Computed values

Ga2AlSn (space group R-3m) / r²SCAN / abs. cross section per particle volume (small sphere in water, 400–700 nm): 4.9 μm²/μm³ / abs. cross section per particle volume (small sphere in water, 700–1350 nm): 1.1 μm²/μm³
Ti6Sn2As (space group P-62m) / r²SCAN / abs. cross section per particle volume (small sphere in water, 400–700 nm): 16 μm²/μm³ / abs. cross section per particle volume (small sphere in water, 700–1350 nm): 4.5 μm²/μm³
Mo5W2Ta (space group #139) / r²SCAN / abs. cross section per particle volume (small sphere in water, 400–700 nm): 9.7 μm²/μm³ / abs. cross section per particle volume (small sphere in water, 700–1350 nm): 4.2 μm²/μm³
ZnRhSc2 (space group #225) / r²SCAN / abs. cross section per particle volume (small sphere in water, 400–700 nm): 19 μm²/μm³ / abs. cross section per particle volume (small sphere in water, 700–1350 nm): 10 μm²/μm³
Zn15Rh2Sc2 (space group #166) / r²SCAN / abs. cross section per particle volume (small sphere in water, 400–700 nm): 17 μm²/μm³ / abs. cross section per particle volume (small sphere in water, 700–1350 nm): 3.6 μm²/μm³
RuLa2Ge3 (space group #69) / r²SCAN / abs. cross section per particle volume (small sphere in water, 400–700 nm): 14 μm²/μm³ / abs. cross section per particle volume (small sphere in water, 700–1350 nm): 5.9 μm²/μm³
PtFe2Nb (space group #123) / r²SCAN / abs. cross section per particle volume (small sphere in water, 400–700 nm): 7.7 μm²/μm³ / abs. cross section per particle volume (small sphere in water, 700–1350 nm): 3.0 μm²/μm³
Ga2Pd4Sr (space group #136) / r²SCAN / abs. cross section per particle volume (small sphere in water, 400–700 nm): 20 μm²/μm³ / abs. cross section per particle volume (small sphere in water, 700–1350 nm): 5.3 μm²/μm³
AuSc4GeC (space group #63) / r²SCAN / abs. cross section per particle volume (small sphere in water, 400–700 nm): 14 μm²/μm³ / abs. cross section per particle volume (small sphere in water, 700–1350 nm): 5.3 μm²/μm³
Ga2Zn2La (space group #129) / r²SCAN / abs. cross section per particle volume (small sphere in water, 400–700 nm): 13 μm²/μm³ / abs. cross section per particle volume (small sphere in water, 700–1350 nm): 5.6 μm²/μm³
Ga2Ru3W (space group #123) / r²SCAN / abs. cross section per particle volume (small sphere in water, 400–700 nm): 9.3 μm²/μm³ / abs. cross section per particle volume (small sphere in water, 700–1350 nm): 5.2 μm²/μm³
Al3Zn4AgBa2 (space group #115) / r²SCAN / abs. cross section per particle volume (small sphere in water, 400–700 nm): 19 μm²/μm³ / abs. cross section per particle volume (small sphere in water, 700–1350 nm): 5.5 μm²/μm³
Zn5Ag4Ti (space group #123) / r²SCAN / abs. cross section per particle volume (small sphere in water, 400–700 nm): 19 μm²/μm³ / abs. cross section per particle volume (small sphere in water, 700–1350 nm): 3.6 μm²/μm³
AlZn2Ni5 (space group #139) / r²SCAN / abs. cross section per particle volume (small sphere in water, 400–700 nm): 23 μm²/μm³ / abs. cross section per particle volume (small sphere in water, 700–1350 nm): 3.8 μm²/μm³
NbSn2 (space group Fddd) / r²SCAN / abs. cross section per particle volume (small sphere in water, 400–700 nm): 11 μm²/μm³ / abs. cross section per particle volume (small sphere in water, 700–1350 nm): 5.7 μm²/μm³
AlPdFeHf (space group #216) / r²SCAN / abs. cross section per particle volume (small sphere in water, 400–700 nm): 16 μm²/μm³ / abs. cross section per particle volume (small sphere in water, 700–1350 nm): 6.7 μm²/μm³
TiHf3As4 (space group #156) / r²SCAN / abs. cross section per particle volume (small sphere in water, 400–700 nm): 17 μm²/μm³ / abs. cross section per particle volume (small sphere in water, 700–1350 nm): 5.6 μm²/μm³
Y2Mg3In4 (space group Cmce) / r²SCAN / abs. cross section per particle volume (small sphere in water, 400–700 nm): 14 μm²/μm³ / abs. cross section per particle volume (small sphere in water, 700–1350 nm): 4.3 μm²/μm³
In2Ag4Ba3 (space group #12) / r²SCAN / abs. cross section per particle volume (small sphere in water, 400–700 nm): 34 μm²/μm³ / abs. cross section per particle volume (small sphere in water, 700–1350 nm): 6.2 μm²/μm³
Ag2Pd3Ba (space group #191) / r²SCAN / abs. cross section per particle volume (small sphere in water, 400–700 nm): 18 μm²/μm³ / abs. cross section per particle volume (small sphere in water, 700–1350 nm): 4.5 μm²/μm³
Au5Si2Bi2 (space group #2) / r²SCAN / abs. cross section per particle volume (small sphere in water, 400–700 nm): 14 μm²/μm³ / abs. cross section per particle volume (small sphere in water, 700–1350 nm): 3.7 μm²/μm³
Ni2TbB2C (space group #139) / r²SCAN / abs. cross section per particle volume (small sphere in water, 400–700 nm): 17 μm²/μm³ / abs. cross section per particle volume (small sphere in water, 700–1350 nm): 7.3 μm²/μm³
Au4Cu5 (space group #139) / r²SCAN / abs. cross section per particle volume (small sphere in water, 400–700 nm): 29 μm²/μm³ / abs. cross section per particle volume (small sphere in water, 700–1350 nm): 1.6 μm²/μm³
Hf3CaN4 (space group #194) / r²SCAN / abs. cross section per particle volume (small sphere in water, 400–700 nm): 39 μm²/μm³ / abs. cross section per particle volume (small sphere in water, 700–1350 nm): 7.1 μm²/μm³